First-principles data

PbSe(100) (Fm-3m) on Sc2O2S(0001) (P6_3/mmc); r²SCAN+rVV10 with HSE06 band edges (remark: this method missed its lab check); barrier height for electrons going from Sc2O2S to PbSe: -1.63 eV
Bi2O2S(110) (Pnnm) on Cs2ZrCl6(111) (Fm-3m); r²SCAN+rVV10 with HSE06 band edges (remark: this method missed its lab check); barrier height for electrons going from Cs2ZrCl6 to Bi2O2S: -1.26 eV
Bi4Si3O12(110) (I-43d) on CaHI(001) (P4/nmm); r²SCAN+rVV10 with HSE06 band edges (remark: this method missed its lab check); barrier height for electrons going from CaHI to Bi4Si3O12: -0.63 eV
PbS(100) (Fm-3m) on Ba2PdF6(100) (Cmce); r²SCAN+rVV10 with HSE06 band edges (remark: this method missed its lab check); barrier height for electrons going from Ba2PdF6 to PbS: -0.68 eV
MgGeP2(001) (I-42d) on AlGaAs2(001) (P-4m2) [zincblende (100)]; r²SCAN+rVV10 with HSE06 band edges; barrier height for electrons going from AlGaAs2 to MgGeP2: -0.11 eV
MgGeP2(001) (I-42d) on InGaP2(001) (P-4m2) [zincblende (100)]; r²SCAN+rVV10 with HSE06 band edges (remark: not checked against measurements); barrier height for electrons going from InGaP2 to MgGeP2: -0.02 eV
PbSe(100) (Fm-3m) on RuTe2(100) (Pa-3); r²SCAN+rVV10 with HSE06 band edges (remark: this method missed its lab check); barrier height for electrons going from RuTe2 to PbSe: -0.43 eV
Ge(100) (Fd-3m) on MgGeP2(001) (I-42d); HSE06 (remark: this method missed its lab check); barrier height for electrons going from MgGeP2 to Ge: -0.12 eV
Immm RbO(001) on I4/mmm Bi2O2Se(103); r²SCAN+rVV10 with HSE06 band edges; barrier height for electrons going from Bi2O2Se to RbO: 3.33 eV
SrBi2Ta2O9(100) (Cmc2_1) on BiOCl(001) (P4/nmm); r²SCAN+rVV10 with HSE06 band edges (remark: this method missed its lab check); barrier height for electrons going from BiOCl to SrBi2Ta2O9: 0.78 eV
Fd-3m Bi2Sn2O7(110) on Fm-3m PbS(110); r²SCAN+rVV10 with HSE06 band edges (remark: this method missed its lab check); barrier height for electrons going from PbS to Bi2Sn2O7: -0.02 eV
I-42d CuGaS2(110) on Fd-3m Si(110); HSE06 (remark: not checked against measurements); barrier height for electrons going from Si to CuGaS2: 0.38 eV
Fm-3m Tl2PtCl6(111) on R-3 CrGeTe3(0001); r²SCAN+rVV10 with HSE06 band edges (remark: this method missed its lab check); barrier height for electrons going from CrGeTe3 to Tl2PtCl6: -0.13 eV
Bi2O2Se(103) (I4/mmm) on Ga2AsP(100) (P-4m2) [zincblende (110)]; r²SCAN+rVV10 with HSE06 band edges; barrier height for electrons going from Ga2AsP to Bi2O2Se: -1.70 eV
PbSe(110) (Fm-3m) on Gd3Ga5O12(110) (Ia-3d); r²SCAN+rVV10 with HSE06 band edges (remark: 4f levels left out; this method missed its lab check); barrier height for electrons going from Gd3Ga5O12 to PbSe: -2.16 eV
PbS(110) (Fm-3m) on ScTaO4(110) (P2/c); r²SCAN+rVV10 with HSE06 band edges (remark: this method missed its lab check); barrier height for electrons going from ScTaO4 to PbS: -2.08 eV
Bi2GeTe4(0001) (R-3m) on Ar(111) (Fm-3m); r²SCAN+rVV10 with HSE06 band edges (remark: this method missed its lab check); barrier height for electrons going from Ar to Bi2GeTe4: -4.34 eV
Bi2O2Se(103) (I4/mmm) on AlInP2(100) (P-4m2) [zincblende (110)]; r²SCAN+rVV10 with HSE06 band edges; barrier height for electrons going from AlInP2 to Bi2O2Se: -1.54 eV
PbTiO3(100) (P4mm) on Bi2GeTe4(0001) (R-3m); r²SCAN+rVV10 with HSE06 band edges (remark: this method missed its lab check); barrier height for electrons going from Bi2GeTe4 to PbTiO3: 1.97 eV
GaAs(111)B (F-43m) on AlP(111)A (F-43m), fit 3; r²SCAN+rVV10 with HSE06 band edges (remark: not checked against measurements); barrier height for electrons going from AlP to GaAs: 0.27 eV
PbSe(100) (Fm-3m) on AlAs(110) (F-43m); r²SCAN+rVV10 with HSE06 band edges (remark: this method missed its lab check); barrier height for electrons going from AlAs to PbSe: -1.28 eV
F-43m SiGe(110) on I-42d CuAlSe2(110); HSE06 (remark: not checked against measurements); barrier height for electrons going from CuAlSe2 to SiGe: -0.21 eV
R-3m Bi2Te2Se(0001) on C2/m Ga4GeO8(20-1); r²SCAN+rVV10 with HSE06 band edges (remark: this method missed its lab check); barrier height for electrons going from Ga4GeO8 to Bi2Te2Se: 0.14 eV
GeSb2Te4(0001) (R-3m) on BaTe(100) (Fm-3m); r²SCAN+rVV10 with HSE06 band edges (remark: this method missed its lab check); barrier height for electrons going from BaTe to GeSb2Te4: -1.37 eV
PbS(110) (Fm-3m) on MnF2(100) (P4_2/mnm); r²SCAN+rVV10 with HSE06 band edges (remark: this method missed its lab check); barrier height for electrons going from MnF2 to PbS: -2.90 eV
GaP(110) (F-43m) on PbS(100) (Fm-3m); r²SCAN+rVV10 with HSE06 band edges (remark: this method missed its lab check); barrier height for electrons going from PbS to GaP: 1.50 eV
Bi2O3(10-1) (P2_1/c) on Ga2AsP(001) (P-4m2) [zincblende (100)]; r²SCAN+rVV10 with HSE06 band edges; barrier height for electrons going from Ga2AsP to Bi2O3: -0.51 eV
GeSb2Te4(0001) (R-3m) on La2Zr2O7(110) (Fd-3m); r²SCAN+rVV10 with HSE06 band edges (remark: this method missed its lab check); barrier height for electrons going from La2Zr2O7 to GeSb2Te4: -3.43 eV
PbTiO3(100) (P4mm) on Bi2In4S9(100) (P2_1/m); r²SCAN+rVV10 with HSE06 band edges (remark: this method missed its lab check); barrier height for electrons going from Bi2In4S9 to PbTiO3: 0.64 eV
Si3N4(10-10) (P31c) on BiAlO3(11-20) (R3c); r²SCAN+rVV10 with HSE06 band edges; barrier height for electrons going from BiAlO3 to Si3N4: 3.90 eV
HfS3(001) (P2_1/m) on Bi2Sn2O7(110) (Fd-3m); r²SCAN+rVV10 with HSE06 band edges; barrier height for electrons going from Bi2Sn2O7 to HfS3: -1.52 eV
Fm-3m PbTe(100) on R-3m YOF(0001); r²SCAN+rVV10 with HSE06 band edges (remark: this method missed its lab check); barrier height for electrons going from YOF to PbTe: -3.50 eV